Calculated properties

[LDA] MgGaNO (Pca21), (100) surface, 11.2 Å film: electron affinity = 3.71 eV
[HSE06] potassium manganate(VII) (Pnma), (001) surface plane, 7.4 Å thick: electron affinity = 5.11 eV
[PBEsol] F₄MgMn (C2/c), (001) surface plane, 7.3 Å thick: electron affinity = 3.28 eV
[r2SCAN] CdHg₄Se₂Te₃ (R3m), (112̄0) surface plane, 6.8 Å thick: electron affinity = 4.27 eV
[HSE06+D3] tellurium trioxide (C2/m), freestanding sheet, 3-layer stack: electron affinity = 6.20 eV
[PBEsol] Ag2CdSiS4 (I-42m), (100) surface, 8.3 Å film: electron affinity = 5.38 eV
[r2SCAN] Cd4HgS4Te (Imm2), (100) surface, 6.4 Å film: electron affinity = 4.17 eV
[sX-LDA] In4S3Se3 (Pm), sheet, 1 layer (remark: doubtful): electron affinity = 4.60 eV
[rVV10] CoI3 (R-3), sheet, 3 layers: electron affinity = 4.86 eV
[HSE06] ILaPt, Te at the I position in a sheet, substituted fraction x = 1/8 (remark: doubtful): electron affinity = 4.75 eV
[LDA] Se₂Te, freestanding sheet: electron affinity = 3.79 eV
[PBEsol] BeHgS₂ (Pmn2₁), (100) surface plane, 3.7 Å thick: electron affinity = 3.85 eV